With HSE06 on r2SCAN+rVV10 geometries, we obtain for non-polar orthorhombic (Pbcn) HfO2 with C on 1.56% of the anion sites and compensating vacancies on 1.56% of the O sites (fully relaxed Hf₃₂CO₆₂ supercell) (remark: not checked against measurements) a calculated electronic band gap (counting any defect levels) of 3.09 eV.